According to optB88-vdW, Ba2AgZn3Sb4 in P-4m2 (remark: doubtful) has an electronic DOS in a window of about ±0.4 eV centered on the Fermi energy of 0.279 states/eV per atom.
According to mTASK, the (110) tetragonal Zr2Pd2AlSb surface in #122 (film thickness 8.8 Å) has a work function of 3.31 eV.
According to MACE-MPA-0 (machine-learned potential), orthorhombic Ta3Nb2Fe in #65 has a bulk modulus B_0 of 210 GPa.
At the DFT-HSE06 level, monoclinic Mg2Co3CuO6 in #6 (remark: not the ground state; doubtful) shows a maximum local spin moment of 2.725 μ_B.
At the PET-MAD-S 1.6+D3(BJ) (machine-learned potential) level, a two-dimensional structure of monoclinic TeO3 in #12 (N = 3 layers) shows a cleavage energy E_cl of 0.22 J/m^2.
According to r2SCAN+D3(BJ), a sheet of Hf2ZrS4Se2 in C2 (2 layers) (remark: doubtful) has an electron band mass of 0.46 m_e.
At the r2SCAN+D3(BJ) level, Ge substituting for Al in Al2O3 in Pbcn (1 in 16) (remark: doubtful: the cell isn't fully relaxed) shows a cell spin magnetic moment of 1 μ_B and a maximum local spin moment of 0.248 μ_B.
According to DFT-PBEsol, Bi2Te3-type In2Te3 in #166 has an electronic DOS in a window of about ±0.4 eV centered on the Fermi energy of 0.380 states/eV per atom.
At the DFT-r2SCAN level, a neutral Ni vacancy (next to 10 Ni and 2 Ti) in cubic TiNi7 in #225 (simulation box of 32 atoms) shows an electronic DOS in a window of about ±0.4 eV centered on the Fermi energy of 0.956 states/eV per atom, a spin polarisation of the electronic states near the Fermi level of -60.52 %, a cell spin magnetic moment of 11.88 μ_B and a maximum local spin moment of 0.977 μ_B.
At the PBEsol+DMFT level, the (100) surface of Co3Ni in Pmmn (6.0 Å film) shows a maximum long-time d-shell magnetic moment in the paramagnetic phase of 1.134 μ_B, a highest instantaneous on-site magnetic moment of the d electrons of 1.719 μ_B and a QP mass enhancement of 2.765.
At the DFT (LDA) level, Sr4Mg3Ag in P4/mmm shows a computed band gap of 0.00 eV.
At the DFT-PBEsol level, the (010) orthorhombic SrAu2SnS4 surface in #23 (film thickness 11.4 Å) shows an E_surf of 0.34 J/m^2.